First-principles data

[optB88-vdW] InPdU (P-62m): calculated VBM–CBM gap = 0.00 eV [measured: band gap 0 eV (ZrNiAl type, a metal, no gap)]
[DFT (PBEsol)] SrLa4Te5 (I4/mmm), neutral Sr interstitial, 30-atom cell, from the pure elements: E_form = 3.98 eV
[HSE06+D3] ordered MoS1.25Se0.5Te0.25 (Pm): unit cell dimension a = 6.778 angstrom, unit-cell parameter b = 3.213 angstrom, cell parameter along the c axis = 11.08 angstrom, volumetric mass density = 5.942 g/cm^3, average nearest-neighbour interatomic distance = 2.423 angstrom, conventional unit-cell parameter β = 106.0 deg
[HISS] WNb(111) (Fd-3m), 7.4 Å film (remark: doubtful: it includes the strain energy of another functional's geometry): surface formation energy = 3.52 J/m²
[HSE06 hybrid DFT] V5P3 (P63/mcm), antimony at the phosphorus position (Sb(P)), 1 in 12: substitution energy = 3.47 eV
[HSE06 hybrid DFT] ScInTe2 (R-3m): mean density of states in a window of roughly ±0.2 eV centred on E_F = 0.153 states/eV per atom, average Fermi velocity = 3.119 10⁵ m/s
[HSE06 hybrid DFT] La3Sb (Pm-3m), (111) surface, 8.5 Å film: work function = 2.83 eV
[r2SCAN meta-GGA] BiNiSe(001) (P213), 12.3 Å film: work function = 4.44 eV
[r2SCAN meta-GGA] YWO4 (C2/c), (010) surface, 5.5 Å film (remark: doubtful: the cell's symmetry or starting geometry may have kept it from a lower structure): mean density of states in a window of roughly ±0.2 eV centred on E_F = 0.537 states/eV per atom
[HSE06 hybrid DFT] In2PAs (Pmn21), (100) surface, 4.2 Å film: ionisation energy = 5.66 eV
[r2SCAN meta-GGA] Mo8Cr (I4/mmm), (100) surface, 9.3 Å film: work function = 4.03 eV
[DFT (PBEsol)] Co7Cr (Fm-3m), neutral chromium-on-cobalt antisite (CrCo) (next to 10 Co and 2 Cr), 32-atom cell, Cr-rich (remark: doubtful): E_form = 0.40 eV